compound  theory  iridium-carbon distance in the activated complex (bond being broken) [Å]  transition-state imaginary-mode wavenumber with immobile slab atoms, sign dropped [cm⁻¹]  transition-state net Bader charge of the adsorbate [e]  zero-point vibrational energy correction to the forward reaction barrier [eV]
the reaction Ir(EtCp)(CO)* → Ir(CO)* + (EtCp)* on Ir(111)  rev-vdW-DF2  3.14  43  -0.11  -0.08